Simulation summary

1. Zn5TeSe4 in I-4m2, interstitial Se, in the growth that favours it most: r2SCAN with HSE06 band edges formation energy with Fermi level in mid gap 2.55 eV